Simulation summary

Q: What does PBEsol+DMFT give for Cu2Mn in P2_1/m?
A: The largest long-lived d-shell local moment in the paramagnetic state is 3.289 μ_B and the maximum equal-time d-shell moment is 3.486 μ_B.

Task: estimate the PBEsol+DMFT result for CrMo2N5W2 in P3m1 (-0.75% uniaxial strain parallel to [0001]).
Answer: largest long-lived d-shell local moment in the paramagnetic state 1.774 μ_B, maximum equal-time d-shell moment 2.572 μ_B and quasiparticle mass enhancement 1/Z 2.067

Task: estimate the PBEsol+DMFT result for CrCsO6S in P312.
Answer: largest long-lived d-shell local moment in the paramagnetic state 1.078 μ_B, maximum equal-time d-shell moment 1.868 μ_B and quasiparticle mass enhancement 1/Z 3.538

Q: What does PBEsol+DMFT give for FeIn3Ir4 in P4/mmm (+2.4% biaxial strain in (001), no Poisson relaxation)?
A: The largest long-lived d-shell local moment in the paramagnetic state is 2.936 μ_B and the maximum equal-time d-shell moment is 3.071 μ_B.

Task: estimate the PBEsol+DMFT result for BaCu3O4 in Cmmm (+2.25% uniaxial strain parallel to [001]).
Answer: largest long-lived d-shell local moment in the paramagnetic state 0.463 μ_B, maximum equal-time d-shell moment 0.911 μ_B and quasiparticle mass enhancement 1/Z 3.189

Q: What does PBEsol+DMFT give for FeNi2Au in R-3m (+1.5% biaxial strain in the (0001) plane, other dimensions held)?
A: The largest long-lived d-shell local moment in the paramagnetic state is 2.640 μ_B and the maximum equal-time d-shell moment is 2.828 μ_B.

Task: estimate the PBEsol+DMFT result for Mn2IrRh2PtAl2 in P-4m2 (P-4m2 order with 33% unlike pairs).
Answer: largest long-lived d-shell local moment in the paramagnetic state 3.899 μ_B and maximum equal-time d-shell moment 4.011 μ_B

Q: What does PBEsol+DMFT give for BaCrO6P in P312 (in the BaMoPO6 lattice)?
A: The largest long-lived d-shell local moment in the paramagnetic state is 1.143 μ_B, the maximum equal-time d-shell moment is 1.888 μ_B and the quasiparticle mass enhancement 1/Z is 3.205.